{"compound": "monoclinic hafnia", "space_group": "P21/c", "system": "interstitial Hf, charge +3, spin 1/2, about C1 symmetry, nucleus: O with 4 Hf at 2.03 to 2.29 Å, 4.29 Å from the atom with the most spin", "method": "HSE06", "isotropic part of the ¹⁷O hyperfine tensor [MHz]": -0.98, "¹⁷O dipolar hyperfine coupling T (A∥ = a_iso + 2T) [MHz]": -3.28, "CQ(¹⁷O) [MHz]": 1.22, "asymmetry parameter η": 0.57, "Voronoi spin population of the atom [electrons]": 0.025, "p-orbital spin population in the atom's PAW sphere [electrons]": 0.011}
{"compound": "low quartz (silicon dioxide)", "system": "defect pair of a C atom occupying an O lattice site and a Ga atom occupying a Si lattice site, charge -1, spin 1, about C1 symmetry, nucleus: O with 2 Si at 1.61 to 1.62 Å, 3.1 Å from the atom with the most spin", "method": "HSE06", "isotropic part of the ¹⁷O hyperfine tensor [MHz]": -2.81, "¹⁷O dipolar hyperfine coupling T (A∥ = a_iso + 2T) [MHz]": -1.41, "CQ(¹⁷O) [MHz]": -5.56, "asymmetry parameter η": 0.17, "Voronoi spin population of the atom [electrons]": 0.021, "atomic s spin population ρs (PAW sphere) [electrons]": 0.001}